DFT results

r2SCAN run on alpha-yttrium trialuminide, substitutional Ga on the Al site, 1 out of 18 finished: unit cell dimension a = 6.298 Å, lattice parameter c = 4.558 Å, average bond length at the dopant site (12 nearest neighbors) = 3.014 Å, relative change in volume per atom = -0.172 %
PBEsol run on vanadium(IV) oxide (space group P1̄), (100) surface plane, 13.8 Å thick film finished: average DOS within approximately ±0.2 eV of the Fermi level = 0.377 states/eV per atom, spin polarisation near the Fermi level = 99.31 %, maximum local spin moment = 1.205 Bohr magnetons
LDA run on potassium iododichloride (space group C2/c) (remark: doubtful: it includes the strain energy of another functional's geometry) finished: formation enthalpy = -1.31 eV per atom
r²SCAN+SOC run on lanthanum copper oxide (La₂Cu₂O₅) (space group Pbam), substitutional As on the Cu site, 1 out of 8 finished: average DOS within approximately ±0.4 eV of the Fermi level = 0.198 states/eV per atom
r2SCAN run on Sc₅SiSe₃S (space group Cm) finished: average volume per atom = 19.9 Å3/atom
PBEsol run on Sr-Pd-Au compound SrPd₃Au₂ (space group P6/mmm), neutral Au monovacancy, 36-atom cell, chemical potentials of the pure elements finished: E_form = 1.43 eV
LDA run on Ag-Zn-Al compound Ag₂Zn₃Al₂ (space group C2/m), neutral B at an interstitial site, 28-atom cell, chemical potentials of the pure elements (remark: doubtful: it includes the strain energy of another functional's geometry) finished: E_form = 1.39 eV
PET-OMAD-S (machine-learned potential) run on SrCaMg₂Zn₂Ge₄ (space group C222) finished: Voigt–Reuss–Hill shear modulus = 27.54 GPa, Hill Young's modulus E_H = 70.58 GPa, maximum zone-centre vibrational frequency of the computational cell = 280.4 1/cm, mixing enthalpy with respect to I4̄m2 SrMgZnGe₂ and I4̄m2 CaMgZnGe₂ = 2.533 meV/atom, ν_VRH = 0.281, isotropic aggregate V_P = 4.341 km s⁻¹